Simulation summary

Calculations on orthorhombic TaNbAsBi in Pmm2, #25 with PBEsol+DMFT yield a maximum PM-phase persistent d-shell moment of 0.000 μ_B, a max. d-shell μ_inst of 1.791 μ_B and a m*/m_band of 1.059.
With PBEsol+DMFT, we obtain for tetragonal HfMo₅ in P4/mmm, #123 a maximum PM-phase persistent d-shell moment of 0.092 μ_B, a max. d-shell μ_inst of 1.756 μ_B and a m*/m_band of 1.090.
Calculations on tetragonal Ir₅Ni in P4/mmm, #123 with PBEsol+DMFT yield a maximum PM-phase persistent d-shell moment of 0.131 μ_B, a max. d-shell μ_inst of 1.061 μ_B and a m*/m_band of 1.108.
With PBEsol+DMFT, we obtain for LaTiP2 in R-3m a maximum PM-phase persistent d-shell moment of 0.175 μ_B, a max. d-shell μ_inst of 1.552 μ_B and a m*/m_band of 1.155.
Calculations on tetragonal Nb₃WAl₂ in P4/mmm, #123 with PBEsol+DMFT yield a maximum PM-phase persistent d-shell moment of 0.210 μ_B, a max. d-shell μ_inst of 1.753 μ_B and a m*/m_band of 1.118.
Calculations on tetragonal K₂NaTiOF₅ in I4mm, #107 with PBEsol+DMFT yield a maximum PM-phase persistent d-shell moment of 0.030 μ_B and a max. d-shell μ_inst of 1.107 μ_B.
Calculations on rhombohedral Nb₆C₃N in R3, #146 with PBEsol+DMFT yield a maximum PM-phase persistent d-shell moment of 0.085 μ_B, a max. d-shell μ_inst of 1.677 μ_B and a m*/m_band of 1.083.
Calculations on rhombohedral PdSnTe₂ in R-3m, #166 with PBEsol+DMFT yield a maximum PM-phase persistent d-shell moment of 0.052 μ_B, a max. d-shell μ_inst of 0.738 μ_B and a m*/m_band of 1.028.
Calculations on monoclinic Cr₁₀MnCu in C2/m, #12 with PBEsol+DMFT yield a maximum PM-phase persistent d-shell moment of 1.392 μ_B, a max. d-shell μ_inst of 2.504 μ_B and a m*/m_band of 1.788.
Calculations on rhombohedral MoV₂S₆ in R-3, #148 (fixed MoSn₂S₆ cell) with PBEsol+DMFT yield a maximum PM-phase persistent d-shell moment of 1.976 μ_B and a max. d-shell μ_inst of 2.504 μ_B.
With PBEsol+DMFT, we obtain for tetragonal LaCr₂Si₂C in P4/mmm, #123 (+1% axial strain in the [001] direction) a maximum PM-phase persistent d-shell moment of 0.639 μ_B, a max. d-shell μ_inst of 1.995 μ_B and a m*/m_band of 1.653.
Calculations on TiTa3Si2 in Fmm2 with PBEsol+DMFT yield a maximum PM-phase persistent d-shell moment of 0.101 μ_B, a max. d-shell μ_inst of 1.609 μ_B and a m*/m_band of 1.043.
With PBEsol+DMFT, we obtain for Heusler TiCo₂Al a maximum PM-phase persistent d-shell moment of 0.349 μ_B, a max. d-shell μ_inst of 1.582 μ_B and a m*/m_band of 1.663.
Calculations on monoclinic PtNiS₄ in C2/m, #12 with PBEsol+DMFT yield a maximum PM-phase persistent d-shell moment of 0.068 μ_B, a max. d-shell μ_inst of 1.020 μ_B and a m*/m_band of 1.088.
Calculations on orthorhombic TaIrRhZn in Imm2, #44 with PBEsol+DMFT yield a maximum PM-phase persistent d-shell moment of 0.032 μ_B, a max. d-shell μ_inst of 1.188 μ_B and a m*/m_band of 1.029.
With PBEsol+DMFT, we obtain for tetragonal Sc₄Nb₄Sn₃Ge in I4mm, #107 a maximum PM-phase persistent d-shell moment of 0.080 μ_B, a max. d-shell μ_inst of 1.737 μ_B and a m*/m_band of 1.040.
With PBEsol+DMFT, we obtain for triclinic CuV₂O₆ in P-1, #2 (+0.5% axial strain in the [001] direction) a maximum PM-phase persistent d-shell moment of 0.804 μ_B and a max. d-shell μ_inst of 0.933 μ_B.
With PBEsol+DMFT, we obtain for β-MoB a maximum PM-phase persistent d-shell moment of 0.074 μ_B, a max. d-shell μ_inst of 1.718 μ_B and a m*/m_band of 1.086.
Calculations on tetragonal Zr₄PdHg in P4/mmm, #123 with PBEsol+DMFT yield a maximum PM-phase persistent d-shell moment of 0.017 μ_B, a max. d-shell μ_inst of 0.782 μ_B and a m*/m_band of 1.003.
Calculations on orthorhombic Al₃Ni₂ in Immm, #71 (ε_biax = -2% in the (100) plane) with PBEsol+DMFT yield a maximum PM-phase persistent d-shell moment of 0.026 μ_B, a max. d-shell μ_inst of 0.938 μ_B and a m*/m_band of 1.133.
Calculations on tetragonal Mg₆NiPtPd₄ in I4/mmm, #139 (+1.6% axial strain in the [001] direction) with PBEsol+DMFT yield a maximum PM-phase persistent d-shell moment of 0.052 μ_B, a max. d-shell μ_inst of 0.878 μ_B and a m*/m_band of 1.073.
With PBEsol+DMFT, we obtain for orthorhombic SrCaRh₄Sn₄ in Cmmm, #65 a maximum PM-phase persistent d-shell moment of 0.036 μ_B, a max. d-shell μ_inst of 1.137 μ_B and a m*/m_band of 1.067.
Calculations on tetragonal TaCo₂Ga in I4/mmm, #139 with PBEsol+DMFT yield a maximum PM-phase persistent d-shell moment of 0.486 μ_B, a max. d-shell μ_inst of 1.462 μ_B and a m*/m_band of 1.860.
With PBEsol+DMFT, we obtain for FeVF6 in Fm-3m (on the lattice of FeNbF6) a maximum PM-phase persistent d-shell moment of 4.865 μ_B and a max. d-shell μ_inst of 4.878 μ_B.